Calculated properties

HSE06 run on Ge2SnSiO8 (space group #47) finished: computed energy gap = 3.46 eV
MS2 run on PbCdO2, 2D sheet, strained -1% along both in-plane axes finished: computed smallest valence-to-conduction band gap at the same k-point = 2.905 eV
GW (G₀W₀@PBE) run on alpha-beryllium chloride finished: computed smallest valence-to-conduction band gap at the same k-point = 9.429 eV
revPBE run on Ga2Zn2O5 (space group #194) (remark: doubtful: it includes the strain energy of another functional's geometry) finished: E_form = -1.54 eV per atom